1. double perovskite Ba2NiMoO6 (Fm-3m), (111) surface: r²SCAN adsorption energy of CO on a metal or metalloid ion -0.88 eV
2. barium chromium tungsten oxide (Ba2CrWO6) (I4/mmm), (100) facet, on: cation: r²SCAN+U adsorption energy of CO on a metal or metalloid ion -1.00 eV